compound & symmetry & case & experimental value & method & result \\
\hline
ordered Si0.5Ge0.5(11-20) surface & No. 166 & 5.9 Å film, hydrogen-capped & Si0.5Ge0.5 (alloy, amorphous): optical gap 1.43 eV (film, hydrogenated a-Si,Ge:H, about 50 at.% Ge, magnetron sputtered, Tauc plot) & rSCAN & computed band gap 1.7 eV \\
SnSSe & No. 186 & - & - & PBE+D3(BJ) & mean atomic volume 24 A^3/atom \\
InZrMgC & No. 187 & neutral indium antisite on the magnesium site, 32-atom cell, from the pure elements & - & r2SCAN & formation energy 0.9 eV \\
SnO2(100) surface & No. 87 & 5.3 Å film & - & PBEsol & mean nearest-neighbour (NN) spacing 2.027 Å; extent of the slab's atomic coordinates along the surface normal 4.797 Å; smallest interatomic separation 2.001 Å \\